When KHoSiS4 (P21) is calculated with r2SCAN, the me* is 1.40 m₀. We ran r²SCAN+U on LiCd2MoF8 (Cmmm) and found that its Js is 0.21 T. We ran r2SCAN on LiGa2SbO6 (C2/c) and found that its mh* at 2° from [10−1] is 1.1 m₀, its hole effective mass at 25° from the c* axis is 27 m₀ and its mh* (∥ b) is 34 m₀. We ran r²SCAN+rVV10 on the thallium silver ruthenium chloride TlAg2RuCl6 (R-3) and found that its first-neighbor distance r(Ru–Cl) is 2.37 Å, its first-neighbor distance r(Ag–Cl) is 2.71 Å and its first-neighbor distance r(Tl–Cl) is 3.18 Å. When HfZrSeS5 (Pm) is calculated with r²SCAN+rVV10, the calculated direct band gap with SOC is 1.36 eV. When the strontium lead iodide SrPb2I6 (C2/m) is calculated with r²SCAN+rVV10 shifted to the HSE06 gap, the n at 589 nm along the indicatrix axis 37° from the crystallographic c axis is 2.36, the 589 nm refractive index along an indicatrix axis inclined at 46° to a is 2.40 and the b-axis refractive index at 589 nm is 2.42. We ran r²SCAN+rVV10 on the rubidium lanthanum cerium sulfide Rb3LaCe2S6 (C2/m) and found that its calculated minimum direct band gap is 0.85 eV. We ran r2SCAN on the potassium dysprosium yttrium oxide K3DyY2O6 (C2/m) and found that its mean atomic volume is 16.0 Å³/atom.